First-principles data

MgPb3Se2Te2 in Cmmm by DFT (LDA) → cell volume per atom 28.2 Å³/atom